DFT results

Formula, Symmetry, Theory, Calculated bandgap energy [eV]
Ti3Mo2, I4/mmm, PBEsol+DMFT, 0.00